Within BEEF-vdW, a (100)-oriented surface of tetragonal KNaMoO$_{2}$F$_{4}$ (space group P4/nmm, No. 129) (t$_{film}$ = 12.0 Å) (remark: doubtful: the cells may differ in a second way, such as a distortion that only some of them made, so their differences needn't come from the stated change) is found to have an electron affinity of 4.30 eV.